compound & space group & functional & result \\
\hline
Cr$_2$LaP$_2$ & I4/mmm & r²SCAN & interband ε2 (3 eV) 11; interband ε2 (5 eV) 8.9 \\
InRhSb & F$\bar{4}$3m & r²SCAN & interband ε2 (3 eV) 8.4; interband ε2 (5 eV) 10 \\
Rb$_2$Se$_4$SrU & P2/m & r2SCAN+rVV10 & site moments (U) 2.01 μB \\
CaO$_3$Rh & P2$_1$/m & r²SCAN & elastic constant (C46) 8.0 GPa \\
Bi$_2$CdF$_{12}$ & P$\bar{1}$ & HSE06 & calculated least direct gap 4.53 eV; calculated band gap with spin-orbit coupling 4.52 eV; calculated least direct gap with spin-orbit coupling 4.55 eV \\
SrYGa2 & P4/mmm & r²SCAN & volume 25.8 Å³ per atom \\
AtFK$_2$ & P4/nmm & r2SCAN+rVV10 & nearest neighbours (K–F) 2.50 Å; nearest neighbours (K–At) 3.56 Å \\
Ca2PtAl4Ge2 & I4/mmm & r²SCAN & states at Fermi level with spin-orbit coupling 0.19 per eV per atom \\